Relaxed structures from a DFT study of these cases:
- a Ge dangling bond (backed by three Ge) with added F near the interface of GeO2 on Ge(001)
- a Ge dangling bond (backed by three Ge) near the interface of GeO2 on Ge(001)

They can include metastable forms and reference structures, such as a clean host or a free molecule. Learned potentials proposed many of the starting structures, and made any amorphous part.

A periodic cell (FGe124H5O63), relaxed in r2SCAN:
193
Lattice="11.3532 0 0 0 11.3532 0 0.4811 -0.3806 28.5721" pbc="T T T"
O 4.999 4.832 0.113
H 4.344 9.275 0.064
O 5.782 0.573 0.591
O 3.155 2.825 0.825
O 8.571 8.225 0.793
H 11.137 5.426 1.023
Ge 7.208 1.366 1.318
Ge 2.026 7.434 1.295
Ge 9.756 9.468 1.318
Ge 1.963 1.647 1.442
Ge 4.274 4.026 1.516
Ge 10.175 4.357 1.538
Ge 3.857 9.165 1.491
Ge 7.445 7.107 1.663
Ge 0.188 8.393 2.662
Ge 3.046 11.175 2.707
Ge 8.596 11.184 2.653
Ge 0.174 2.746 2.759
Ge 5.911 2.787 2.833
Ge 2.938 5.63 2.752
Ge 5.727 8.351 2.862
Ge 8.735 5.593 3.032
Ge 10.062 1.259 4.091
Ge 4.482 1.253 4.157
Ge 1.545 4.194 4.196
Ge 1.515 9.877 4.151
Ge 7.179 9.856 4.174
Ge 7.252 4.165 4.321
Ge 4.389 6.903 4.281
Ge 10.21 7.044 4.271
Ge 3.014 2.721 5.534
Ge 8.699 2.685 5.604
Ge 2.951 8.418 5.582
Ge 8.669 8.454 5.572
Ge 0.104 11.251 5.592
Ge 5.804 5.541 5.717
Ge 0.193 5.579 5.687
Ge 5.843 11.252 5.659
Ge 1.56 1.329 6.968
Ge 10.093 4.136 7.032
Ge 7.263 7.023 7.012
Ge 4.391 9.818 7.017
Ge 10.057 9.843 7.047
Ge 7.274 1.304 7.059
Ge 4.386 4.096 7.069
Ge 1.597 7 7.077
Ge 2.968 -0.096 8.395
Ge 0.171 2.729 8.437
Ge 8.66 5.579 8.412
Ge 5.83 8.414 8.44
Ge 11.485 8.405 8.45
Ge 8.662 -0.107 8.494
Ge 5.837 2.708 8.466
Ge 2.998 5.557 8.485
Ge 4.382 1.292 9.848
Ge 7.252 4.176 9.84
Ge 1.577 9.831 9.827
Ge 10.107 1.322 9.873
Ge 1.564 4.134 9.895
Ge 4.44 6.983 9.877
Ge 10.06 6.976 9.867
Ge 7.226 9.822 9.899
Ge 8.689 2.788 11.247
Ge 5.762 -0.122 11.284
Ge 11.527 -0.126 11.254
Ge 3.005 2.712 11.302
Ge 5.838 5.549 11.295
Ge 11.476 5.558 11.283
Ge 3.005 8.429 11.251
Ge 8.645 8.387 11.308
Ge 7.185 1.393 12.572
Ge 1.575 7.003 12.629
Ge 1.591 1.253 12.698
Ge 4.41 4.152 12.731
Ge 7.224 6.955 12.742
Ge 10.114 9.821 12.671
Ge 10.082 4.16 12.751
Ge 4.365 9.825 12.761
Ge 8.625 -0.016 13.886
Ge 5.833 2.719 14.14
Ge 11.554 2.684 14.079
Ge 2.954 5.6 14.077
Ge 11.566 8.391 14.099
Ge 2.94 -0.139 14.24
Ge 8.659 5.583 14.191
Ge 5.763 8.363 14.15
Ge 7.333 9.852 15.296
Ge 10.062 1.253 15.386
Ge 1.612 4.12 15.482
Ge 10.18 6.982 15.544
Ge 4.441 1.269 15.595
Ge 7.243 4.127 15.598
Ge 4.26 7.002 15.623
Ge 1.535 9.749 15.719
Ge 9.168 8.944 16.583
Ge 10.889 10.762 16.723
Ge 8.958 2.876 16.822
Ge 5.866 11.032 16.803
Ge 3.303 3.031 16.916
Ge 11.359 5.298 16.871
Ge 5.625 5.439 16.888
O 10.023 4.212 17.239
Ge 2.9 8.342 17.294
O 4.465 4.24 17.522
F 6.741 0.731 17.894
H 0.592 5.625 18.222
O 6.36 6.424 18.181
O 8.4 8.783 18.184
O 10.862 0.147 18.347
O 8.711 2.185 18.42
O 2.497 2.454 18.385
Ge 4.636 9.656 18.411
O 2.067 7.368 18.599
O 3.967 11.067 19.246
O 10.666 7.451 19.386
O 6.766 3.876 19.543
Ge 9.192 8.379 19.686
O 5.489 8.718 19.656
O 1.114 9.692 19.68
Ge 6.349 7.197 19.756
Ge 0.951 7.959 19.829
Ge 8.293 3.039 19.861
Ge 11.097 10.766 19.904
Ge 2.611 2.946 20.059
O 3.858 4.146 20.268
O 9.621 4.093 20.271
O 1.125 3.75 20.471
O 7.944 7.46 20.469
O 9.721 9.839 20.505
Ge 5.521 4.376 20.697
Ge 4 0.217 20.908
O 5.643 6.102 20.937
O 11.543 0.693 20.965
O 2.892 1.549 21.064
O 8.074 1.917 21.183
Ge 10.978 3.895 21.348
O 5.628 0.668 21.351
O 1.268 7.563 21.502
O 3.524 10.211 21.885
Ge 6.595 1.9 22.113
O 5.882 3.502 22.17
O 10.944 5.392 22.198
Ge 11.258 1.061 22.647
O 10.703 2.709 22.591
O 5.708 8.404 22.59
Ge 0.461 6.733 22.83
O 10.078 -0.052 23.235
Ge 4.444 9.498 23.179
O 3.402 2.833 23.602
O 10.477 7.572 23.645
O 1.302 0.953 23.697
O 7.735 6.433 23.73
O 7 1.527 23.754
Ge 6.144 7.185 23.799
O 1.737 6.266 23.936
H 3.919 3.545 23.997
O 4.703 6.15 24.001
O 3.25 8.636 24.118
O 5.04 10.829 24.145
Ge 2.107 2.222 24.594
Ge 9.267 6.738 24.635
Ge 3.221 6.954 24.586
O 7.938 10.355 24.635
Ge 6.575 0.1 24.655
Ge 9.542 -0.283 24.89
O 0.989 3.529 24.885
O 10.057 5.258 25.142
O 6.056 8.256 25.197
O 10.486 9.781 25.572
H 9.534 0.985 25.718
O 2.815 1.51 26.025
Ge 11.258 4.308 25.992
O 8.759 7.639 26.063
O 6.424 0.675 26.303
O 3.116 6.741 26.321
O 1.712 10.173 26.488
Ge 7.113 8.022 26.555
O 10.394 3.008 26.807
O 0.454 7.72 26.922
Ge 11.532 9.441 26.898
Ge 2.661 0.144 27.084
O 0.897 5.096 27.212
O 6.401 6.61 27.289
Ge 1.747 6.632 27.44
O 6.923 9.46 27.534
O 4.201 10.763 27.477
Ge 5.94 10.936 27.566
O 8.113 4.344 27.656
Ge 9.356 3.224 28.217
Ge 6.948 5.408 28.444
O 10.813 9.915 28.428
O 1.776 0.648 28.507
O 8.607 1.648 28.521

A periodic cell (FGe124H5O63), relaxed in r2SCAN:
193
Lattice="11.3532 0 0 0 11.3532 0 0.4811 -0.3806 28.5721" pbc="T T T"
O 4.993 4.844 0.097
H 4.335 9.256 0.052
O 5.796 0.562 0.614
O 3.156 2.831 0.809
O 8.562 8.219 0.778
H 11.128 5.438 1.022
Ge 7.221 1.37 1.322
Ge 2.022 7.432 1.293
Ge 9.75 9.461 1.298
Ge 1.956 1.652 1.406
Ge 4.274 4.032 1.5
Ge 10.169 4.364 1.53
Ge 3.849 9.159 1.48
Ge 7.436 7.102 1.652
Ge 0.175 8.387 2.649
Ge 8.596 11.177 2.645
Ge 0.166 2.742 2.737
Ge 2.93 5.626 2.743
Ge 3.029 11.176 2.68
Ge 5.904 2.79 2.82
Ge 5.717 8.346 2.85
Ge 8.722 5.59 3.025
Ge 4.462 1.254 4.135
Ge 10.053 1.259 4.078
Ge 1.497 9.88 4.131
Ge 1.53 4.19 4.181
Ge 7.164 9.854 4.16
Ge 7.235 4.167 4.313
Ge 4.374 6.904 4.273
Ge 10.193 7.044 4.26
Ge 2.994 2.716 5.52
Ge 8.679 2.68 5.591
Ge 2.926 8.418 5.565
Ge 8.646 8.451 5.561
Ge 5.817 11.249 5.639
Ge 11.439 11.248 5.579
Ge 5.783 5.538 5.708
Ge 0.171 5.574 5.672
Ge 1.535 1.328 6.954
Ge 7.246 1.3 7.042
Ge 10.066 4.136 7.019
Ge 7.238 7.022 7.003
Ge 4.358 9.821 7
Ge 10.031 9.842 7.032
Ge 4.361 4.093 7.056
Ge 1.57 6.999 7.061
Ge 2.934 -0.095 8.387
Ge 11.491 2.724 8.421
Ge 8.629 5.573 8.404
Ge 5.79 8.41 8.419
Ge 11.453 8.401 8.434
Ge 8.629 -0.111 8.478
Ge 5.808 2.701 8.451
Ge 2.966 5.552 8.468
Ge 4.347 1.296 9.839
Ge 7.217 4.167 9.829
Ge 1.532 9.833 9.815
Ge 10.066 1.323 9.857
Ge 1.53 4.128 9.877
Ge 4.401 6.98 9.859
Ge 10.027 6.975 9.855
Ge 7.178 9.819 9.873
Ge 11.475 -0.124 11.244
Ge 8.649 2.779 11.243
Ge 2.961 8.426 11.23
Ge 5.723 -0.125 11.27
Ge 2.966 2.714 11.296
Ge 5.793 5.539 11.275
Ge 11.442 5.546 11.265
Ge 8.586 8.381 11.278
Ge 7.135 1.389 12.57
Ge 1.534 6.997 12.607
Ge 10.024 9.832 12.638
Ge 1.551 1.249 12.685
Ge 4.368 4.16 12.732
Ge 10.047 4.154 12.739
Ge 7.181 6.937 12.717
Ge 4.317 9.822 12.74
Ge 8.551 -0.019 13.911
Ge 11.456 8.37 14.016
Ge 5.786 2.713 14.138
Ge 11.518 2.68 14.072
Ge 2.919 5.623 14.088
Ge 5.709 8.341 14.11
Ge 2.875 -0.163 14.224
Ge 8.606 5.563 14.176
Ge 7.238 9.807 15.291
Ge 10.008 1.275 15.385
Ge 1.56 4.141 15.475
Ge 10.111 6.983 15.515
Ge 4.356 1.272 15.572
Ge 7.224 4.098 15.601
Ge 4.262 7.007 15.64
Ge 1.389 9.718 15.604
Ge 9.105 8.945 16.569
Ge 10.82 10.765 16.684
Ge 5.93 -0.162 16.782
Ge 8.933 2.868 16.87
Ge 3.272 3.064 16.886
Ge 11.307 5.325 16.857
Ge 5.638 5.435 16.884
F 7.114 1.123 17.067
Ge 2.754 8.362 17.154
O 9.981 4.24 17.251
O 4.46 4.243 17.508
O 3.578 9.786 17.788
H 0.554 5.706 18.191
O 6.458 6.364 18.166
O 8.396 8.791 18.198
O 10.891 0.129 18.312
O 2.533 2.428 18.363
O 8.792 2.188 18.498
O 2.123 7.478 18.606
Ge 4.974 10.182 18.814
O 10.735 7.54 19.387
O 6.866 3.879 19.592
O 5.495 8.667 19.562
Ge 6.409 7.193 19.711
Ge 9.229 8.409 19.687
O 1.157 9.786 19.797
Ge 8.41 3.08 19.924
Ge 1.017 8.048 19.858
Ge 11.099 10.82 19.903
Ge 2.703 2.86 20.052
O 3.968 4.033 20.276
O 9.759 4.123 20.274
O 7.992 7.461 20.458
O 9.711 9.895 20.488
O 1.257 3.678 20.558
Ge 5.603 4.382 20.722
Ge 4.23 0.107 20.791
O 11.459 0.802 20.932
O 2.993 1.348 20.869
O 5.661 6.119 20.891
O 8.197 2.003 21.285
O 5.764 0.737 21.392
Ge 11.09 3.905 21.38
O 1.347 7.601 21.514
O 3.653 10.207 21.875
Ge 6.699 1.968 22.188
O 5.975 3.569 22.23
O 11.058 5.423 22.182
Ge 11.243 1.091 22.642
O 5.796 8.407 22.6
O 10.76 2.764 22.654
Ge 0.546 6.765 22.842
O 10.061 -0.02 23.227
Ge 4.533 9.502 23.194
O 3.387 2.782 23.492
O 1.295 0.927 23.674
O 7.81 6.439 23.744
O 10.547 7.582 23.655
O 7.067 1.575 23.832
H 3.902 3.52 23.842
Ge 6.221 7.192 23.814
O 1.817 6.286 23.947
O 4.775 6.163 24.02
O 3.332 8.653 24.137
O 5.109 10.844 24.159
Ge 2.136 2.185 24.552
Ge 9.34 6.746 24.65
Ge 3.297 6.972 24.608
Ge 6.627 0.126 24.694
O 7.983 10.373 24.68
Ge 9.59 -0.269 24.901
O 1.068 3.515 24.914
O 10.13 5.26 25.141
O 6.129 8.274 25.203
O 10.558 9.79 25.537
H 9.613 0.992 25.74
O 2.888 1.449 25.948
Ge 11.313 4.294 25.999
O 8.824 7.649 26.078
O 6.458 0.683 26.344
O 3.166 6.756 26.341
O 1.765 10.125 26.511
Ge 7.175 8.029 26.567
O 10.421 3.008 26.805
O 0.475 7.699 26.907
Ge 11.564 9.422 26.888
Ge 2.698 0.129 27.059
O 0.949 5.082 27.22
O 6.444 6.606 27.265
Ge 1.78 6.63 27.439
O 4.231 10.757 27.49
O 8.114 4.326 27.641
O 6.961 9.455 27.56
Ge 5.969 10.925 27.586
Ge 9.367 3.221 28.206
O 1.788 0.683 28.45
Ge 6.956 5.399 28.429
O 10.818 9.898 28.405
O 8.626 1.643 28.523

A periodic cell (FGe124H5O63), relaxed in r2SCAN:
193
Lattice="11.3532 0 0 0 11.3532 0 0.4811 -0.3806 28.5721" pbc="T T T"
O 5.006 4.851 0.121
H 4.34 9.351 0.062
O 5.793 0.631 0.508
O 3.162 2.84 0.831
O 8.583 8.235 0.794
H 11.154 5.448 1.037
Ge 7.209 1.377 1.296
Ge 2.044 7.445 1.289
Ge 9.767 9.479 1.318
Ge 1.981 1.656 1.455
Ge 4.284 4.039 1.522
Ge 10.188 4.376 1.538
Ge 3.869 9.191 1.49
Ge 7.457 7.122 1.668
Ge 8.595 11.193 2.645
Ge 0.201 8.4 2.662
Ge 3.057 11.188 2.73
Ge 0.181 2.756 2.762
Ge 5.92 2.79 2.833
Ge 2.947 5.642 2.758
Ge 5.737 8.366 2.864
Ge 8.745 5.604 3.039
Ge 10.065 1.263 4.088
Ge 4.496 1.264 4.176
Ge 1.554 4.203 4.205
Ge 1.523 9.881 4.163
Ge 7.19 9.867 4.183
Ge 7.261 4.171 4.325
Ge 4.397 6.916 4.285
Ge 10.222 7.052 4.281
Ge 3.023 2.732 5.55
Ge 8.706 2.684 5.608
Ge 2.961 8.424 5.596
Ge 8.68 8.463 5.584
Ge 0.107 11.258 5.599
Ge 5.811 5.548 5.721
Ge 0.203 5.585 5.703
Ge 5.859 11.26 5.678
Ge 1.569 1.332 6.98
Ge 10.106 4.122 7.038
Ge 7.271 7.026 7.023
Ge 4.404 9.821 7.03
Ge 7.285 1.317 7.084
Ge 4.394 4.11 7.088
Ge 1.607 7.008 7.096
Ge 10.067 9.851 7.064
Ge 2.981 -0.093 8.407
Ge 8.666 5.561 8.407
Ge 8.677 -0.096 8.517
Ge 0.184 2.726 8.463
Ge 5.84 2.719 8.493
Ge 3.005 5.566 8.511
Ge 0.143 8.413 8.473
Ge 5.839 8.418 8.46
Ge 4.379 1.3 9.873
Ge 10.127 1.317 9.913
Ge 1.574 4.136 9.924
Ge 7.264 4.184 9.869
Ge 10.067 6.947 9.854
Ge 4.447 6.991 9.908
Ge 1.597 9.842 9.852
Ge 7.234 9.835 9.914
Ge 0.204 -0.131 11.304
Ge 5.77 -0.102 11.308
Ge 3.003 2.711 11.346
Ge 8.703 2.793 11.276
Ge 5.846 5.558 11.33
Ge 11.478 5.557 11.307
Ge 8.646 8.347 11.275
Ge 3.016 8.441 11.29
Ge 7.215 1.39 12.607
Ge 10.153 9.71 12.63
Ge 1.586 6.992 12.655
Ge 1.58 1.284 12.782
Ge 4.443 4.133 12.769
Ge 10.083 4.168 12.79
Ge 7.221 6.991 12.769
Ge 4.378 9.853 12.795
Ge 8.661 -0.135 13.778
Ge 2.978 5.597 14.09
Ge 5.883 2.726 14.21
Ge 11.53 2.725 14.184
Ge 8.665 5.622 14.202
Ge 11.576 8.34 14.164
Ge 5.779 8.414 14.202
Ge 2.976 -0.105 14.296
Ge 10.076 1.084 15.292
Ge 7.374 9.895 15.339
Ge 1.648 4.166 15.547
Ge 7.183 4.291 15.632
Ge 10.159 6.939 15.64
Ge 4.224 7.06 15.619
Ge 4.496 1.294 15.681
Ge 1.559 9.759 15.735
O 8.706 1.562 16.346
Ge 9.181 8.945 16.631
Ge 10.923 10.73 16.76
O 10.254 3.726 16.858
Ge 11.295 5.178 16.946
Ge 5.562 5.545 16.923
Ge 5.981 11.118 16.921
Ge 3.331 3.065 16.965
Ge 8.629 3.103 17.185
Ge 2.892 8.359 17.278
O 4.47 4.294 17.575
F 6.758 0.807 18.122
O 6.327 6.498 18.224
O 8.357 8.852 18.215
O 10.786 0.184 18.361
O 2.527 2.482 18.432
H 11.611 5.383 18.411
Ge 4.64 9.678 18.417
O 1.971 7.336 18.492
O 3.882 11.06 19.231
O 10.592 7.458 19.353
O 6.723 3.961 19.524
Ge 8.266 3.063 19.605
O 1.074 9.668 19.595
Ge 9.151 8.419 19.708
O 5.421 8.741 19.715
Ge 6.308 7.235 19.819
Ge 0.894 7.935 19.758
Ge 11.095 10.772 19.899
Ge 2.632 2.976 20.106
O 9.676 4.013 20.116
O 3.841 4.209 20.335
O 1.138 3.747 20.532
O 7.912 7.509 20.508
O 9.727 9.857 20.534
Ge 5.52 4.394 20.73
Ge 3.995 0.212 20.889
O 8.073 1.873 20.894
O 11.625 0.662 20.964
O 5.652 6.118 21.011
O 2.954 1.587 21.106
O 5.656 0.594 21.273
Ge 10.938 3.868 21.312
O 1.218 7.526 21.427
O 3.498 10.225 21.882
Ge 6.67 1.837 21.951
O 5.934 3.422 22.126
O 10.866 5.371 22.159
O 10.624 2.669 22.537
Ge 11.279 1.057 22.631
O 5.696 8.41 22.569
Ge 0.412 6.711 22.77
O 10.139 -0.099 23.214
Ge 4.436 9.505 23.159
O 7.152 1.424 23.568
O 3.416 2.895 23.638
O 10.44 7.566 23.588
O 1.325 1.002 23.676
O 7.705 6.419 23.704
Ge 6.117 7.174 23.767
O 1.702 6.279 23.876
O 4.669 6.145 23.958
H 3.94 3.585 24.062
O 3.241 8.645 24.101
O 5.069 10.84 24.098
Ge 3.188 6.955 24.54
Ge 6.632 0.084 24.556
Ge 2.103 2.271 24.593
Ge 9.239 6.741 24.598
O 7.97 10.306 24.597
O 0.95 3.557 24.84
Ge 9.568 -0.319 24.859
O 10.04 5.273 25.122
O 6.027 8.236 25.173
O 10.504 9.756 25.569
H 9.542 0.958 25.674
Ge 11.241 4.329 25.974
O 8.739 7.642 26.027
O 2.765 1.569 26.051
O 6.479 0.702 26.194
O 3.095 6.72 26.273
Ge 7.098 8.036 26.525
O 1.72 10.198 26.478
O 10.387 3.027 26.793
O 0.469 7.732 26.939
Ge 11.551 9.451 26.903
Ge 2.671 0.17 27.074
O 0.885 5.102 27.199
O 6.398 6.642 27.307
Ge 1.756 6.629 27.428
O 4.235 10.805 27.385
Ge 5.973 -0.364 27.478
O 6.924 9.494 27.477
O 8.116 4.365 27.658
Ge 9.367 3.25 28.214
Ge 6.953 5.431 28.449
O 10.825 9.929 28.428
O 1.811 0.623 28.528
O 8.636 1.669 28.526

A periodic cell (FGe124H5O63), relaxed in HSE06:
193
Lattice="11.3532 0 0 0 11.3532 0 0.4811 -0.3806 28.5721" pbc="T T T"
O 4.994 4.854 0.144
H 4.315 9.301 0.074
O 5.799 0.558 0.578
O 8.574 8.239 0.82
O 3.15 2.832 0.857
H 11.149 5.433 1.032
Ge 7.201 1.356 1.326
Ge 2.022 7.43 1.304
Ge 9.76 9.475 1.336
Ge 1.96 1.653 1.455
Ge 4.27 4.032 1.53
Ge 10.178 4.367 1.542
Ge 3.847 9.169 1.506
Ge 7.446 7.115 1.663
Ge 0.185 8.391 2.671
Ge 3.035 11.179 2.721
Ge 8.593 11.187 2.666
Ge 0.168 2.749 2.764
Ge 5.904 2.781 2.835
Ge 2.932 5.634 2.763
Ge 5.724 8.352 2.865
Ge 8.73 5.596 3.034
Ge 10.059 1.262 4.096
Ge 4.475 1.254 4.164
Ge 1.538 4.195 4.201
Ge 1.508 9.875 4.159
Ge 7.173 9.857 4.179
Ge 7.247 4.164 4.319
Ge 4.385 6.907 4.285
Ge 10.205 7.045 4.276
Ge 3.009 2.723 5.535
Ge 8.696 2.687 5.604
Ge 2.947 8.421 5.584
Ge 8.664 8.456 5.572
Ge 0.097 11.252 5.596
Ge 5.801 5.54 5.714
Ge 0.188 5.58 5.69
Ge 5.838 11.253 5.662
Ge 1.556 1.331 6.965
Ge 10.088 4.138 7.032
Ge 7.259 7.023 7.008
Ge 4.386 9.819 7.017
Ge 10.051 9.844 7.047
Ge 7.27 1.307 7.058
Ge 4.381 4.098 7.067
Ge 1.593 7.002 7.076
Ge 2.962 -0.093 8.391
Ge 0.166 2.73 8.433
Ge 8.655 5.582 8.409
Ge 5.827 8.414 8.434
Ge 11.48 8.407 8.446
Ge 8.657 -0.105 8.492
Ge 5.833 2.71 8.462
Ge 2.994 5.558 8.48
Ge 4.377 1.295 9.842
Ge 7.247 4.178 9.833
Ge 1.571 9.834 9.821
Ge 10.102 1.325 9.867
Ge 1.56 4.135 9.888
Ge 4.436 6.985 9.869
Ge 10.055 6.979 9.862
Ge 7.221 9.822 9.892
Ge 11.522 -0.123 11.246
Ge 8.686 2.792 11.237
Ge 3.003 8.432 11.239
Ge 5.758 -0.121 11.274
Ge 3 2.714 11.294
Ge 5.833 5.552 11.285
Ge 11.473 5.56 11.273
Ge 8.641 8.39 11.301
Ge 7.181 1.396 12.558
Ge 1.573 7.005 12.614
Ge 1.588 1.253 12.688
Ge 4.405 4.155 12.72
Ge 10.079 4.162 12.739
Ge 7.219 6.958 12.729
Ge 4.361 9.827 12.75
Ge 10.11 9.825 12.664
Ge 8.62 -0.011 13.876
Ge 5.829 2.719 14.122
Ge 11.552 2.686 14.065
Ge 2.95 5.605 14.065
Ge 5.758 8.365 14.135
Ge 11.567 8.395 14.08
Ge 2.935 -0.139 14.226
Ge 8.654 5.586 14.172
Ge 7.323 9.857 15.281
Ge 10.057 1.261 15.373
Ge 1.608 4.123 15.467
Ge 10.177 6.988 15.516
Ge 4.436 1.272 15.575
Ge 7.237 4.129 15.573
Ge 4.257 7.01 15.607
Ge 1.53 9.751 15.701
Ge 9.17 8.951 16.553
Ge 10.888 10.769 16.705
Ge 8.95 2.885 16.804
Ge 11.349 5.304 16.845
Ge 5.856 11.037 16.791
Ge 3.299 3.03 16.894
Ge 5.623 5.439 16.862
O 10.006 4.228 17.191
Ge 2.895 8.347 17.274
O 4.469 4.234 17.475
F 6.739 0.725 17.877
H 0.58 5.633 18.197
O 6.365 6.405 18.156
O 8.42 8.772 18.153
O 10.875 0.129 18.335
O 8.703 2.206 18.401
O 2.516 2.449 18.366
Ge 4.626 9.661 18.398
O 2.058 7.367 18.564
O 3.972 11.052 19.261
O 10.664 7.444 19.368
O 6.779 3.886 19.546
O 5.494 8.7 19.603
Ge 6.354 7.188 19.719
Ge 9.195 8.372 19.657
O 1.109 9.664 19.657
Ge 0.947 7.938 19.803
Ge 8.297 3.042 19.85
Ge 11.109 10.749 19.887
Ge 2.624 2.942 20.035
O 3.872 4.136 20.233
O 9.635 4.075 20.266
O 1.131 3.725 20.445
O 7.942 7.459 20.428
O 9.728 9.829 20.468
Ge 5.523 4.38 20.679
Ge 4.013 0.218 20.913
O 5.64 6.104 20.897
O 11.588 0.64 20.967
O 2.924 1.563 21.049
O 8.065 1.927 21.168
Ge 10.994 3.874 21.331
O 5.632 0.678 21.357
O 1.247 7.538 21.473
O 3.544 10.226 21.905
Ge 6.597 1.913 22.105
O 5.88 3.508 22.146
O 10.982 5.351 22.205
Ge 11.308 1.039 22.637
O 10.723 2.67 22.551
O 5.7 8.394 22.591
Ge 0.46 6.72 22.813
O 10.157 -0.085 23.25
Ge 4.46 9.5 23.19
O 3.415 2.885 23.645
O 10.468 7.536 23.626
O 1.351 0.983 23.68
O 6.99 1.55 23.747
O 7.726 6.419 23.718
Ge 6.14 7.172 23.787
O 1.744 6.291 23.915
H 3.93 3.589 24.049
O 4.697 6.151 24.002
O 3.275 8.639 24.134
O 5.076 10.82 24.146
Ge 2.12 2.246 24.606
Ge 9.255 6.717 24.618
Ge 3.222 6.958 24.585
O 7.96 10.394 24.61
Ge 6.594 0.123 24.65
Ge 9.569 -0.281 24.885
O 0.975 3.52 24.905
O 10.046 5.252 25.15
O 6.066 8.236 25.181
O 10.457 9.782 25.628
H 9.568 1.005 25.687
O 2.812 1.531 26.038
Ge 11.245 4.307 26
O 8.742 7.622 26.036
O 6.438 0.668 26.301
O 3.101 6.727 26.313
Ge 7.11 8.011 26.542
O 1.69 10.223 26.481
O 10.382 3.019 26.822
Ge 11.541 9.46 26.923
O 0.488 7.751 26.96
Ge 2.667 0.163 27.087
O 0.874 5.114 27.208
O 6.41 6.606 27.289
Ge 1.75 6.629 27.445
O 6.901 9.449 27.507
O 4.205 10.778 27.459
Ge 5.942 10.932 27.556
O 8.096 4.326 27.691
Ge 9.352 3.222 28.232
Ge 6.942 5.411 28.449
O 1.797 0.654 28.517
O 10.845 9.918 28.462
O 8.625 1.649 28.561
